Simulation summary

Co4AgNi (P-6m2, #187) | DFT-LDA (remark: doubtful: it includes the strain energy of another functional's geometry) | ΔE_f 0.2 eV per atom
Sc2Cu (I4/mmm, #139) | GGA-PBEsol | ΔE_f -0.1 eV per atom